| crystal | space group | method | remark | bulk over shear modulus | longitudinal sound speed [km/s] | transverse sound speed [km/s] | mean sound speed [km/s] | Debye temperature [K] | minimum lattice thermal conductivity [W/(m K)] |
|---|---|---|---|---|---|---|---|---|---|
| HfAu5 | C2/m | r2SCAN | metallic, and in good metals electrons carry most of the heat | 4.75 | 3.26 | 1.32 | 1.50 | 170 | 0.48 |
| V5Mo4Fe | P4/mmm | r2SCAN | metallic, and in good metals electrons carry most of the heat | 2.77 | 6.17 | 3.04 | 3.42 | 422 | 1.2 |
| rhombohedral AgZr$_{3}$S$_{6}$ | R$\bar{3}$ | r2SCAN | metallic, and in good metals electrons carry most of the heat | 2.01 | 4.34 | 2.37 | 2.65 | 280 | 0.64 |
| monoclinic Ca$_{2}$ScMoO$_{6}$ | P2$_{1}$/c | r2SCAN+U | - | 1.90 | 8.00 | 4.45 | 4.95 | 643 | 1.8 |
| hexagonal DyIrIn | P$\bar{6}$2m | r2SCAN | metallic, and in good metals electrons carry most of the heat | 3.21 | 3.74 | 1.75 | 1.97 | 213 | 0.53 |
| Ba2SmNbO6 | Fm-3m | r2SCAN | - | 1.96 | 6.13 | 3.38 | 3.77 | 448 | 1.1 |
| trigonal BaCaCr$_{2}$O$_{8}$ | P$\bar{3}$m1 | r2SCAN | - | 3.05 | 4.92 | 2.35 | 2.64 | 304 | 0.80 |
| orthorhombic ZrZnAl | Imma | r2SCAN | metallic, and in good metals electrons carry most of the heat | 1.38 | 6.23 | 3.78 | 4.18 | 483 | 1.2 |
| tetragonal Na$_{5}$CuO$_{2}$S | P4/mmm | r2SCAN | - | 2.07 | 5.32 | 2.88 | 3.22 | 363 | 0.89 |
| monoclinic ScHf$_{2}$TaC$_{4}$ | P2/m | r2SCAN | metallic, and in good metals electrons carry most of the heat | 1.29 | 6.81 | 4.21 | 4.64 | 602 | 1.6 |
| orthorhombic LaPd$_{5}$Si$_{2}$ | Immm | r2SCAN | metallic, and in good metals electrons carry most of the heat | 2.69 | 4.90 | 2.45 | 2.74 | 318 | 0.82 |
| BiMgSr₂P | Cmc2₁ | r2SCAN+rVV10 | - | 1.53 | 3.91 | 2.31 | 2.56 | 244 | 0.49 |